First-principles data

Compound  Case  Method  Remark  Result
SiH2OCH3 adsorbed on Si-terminated ZrSi2(021) (axes c < a < b)  -  rev-vdW-DF2  this method missed its lab check  formation energy ΔEf with respect to gaseous CH4, H2O, SiH4 and H2 -0.93 eV
the gas-phase reaction Al(CH3CH(CH3)O)(CH3)2 + SiF(OH)(OSiH3)2 → Al(OSiF(OSiH3)2)(CH3)2 + CH3CH(CH3)OH  second reactant: a molecular model of a silanol beside a fluoride; surface modeled: silica  ωB97X-D3(BJ)  the pair has a much lower bound form, so the molecule may stay on the site instead; the new group bends back onto the metal, which a surface may not allow  reaction entropy change ΔS at 298 K and a pressure of 1 bar -42.1 J/(mol K); ΣZPE(products) − ΣZPE(reactants) 5.3 kJ/mol